DFT results

formula & case & functional & Bader charge q of the indium atom [e] & total Bader charge on the ligands [e] & outward relaxation of the In atom [Å] & shortest indium–surface bond length [Å] & number of bonds anchoring the indium atom to the surface that remain \\
\hline
(01-12)-oriented InF3 surface & top In atom (originally bonded to 6 F) carrying 1 dmae (the surface has 1 F fewer; dmae = 2-dimethylaminoethoxide), 1.17 nm² slab cell & r2SCAN+rVV10 & 2.12 & -0.44 & 0.18 & 2.05 & 4 \\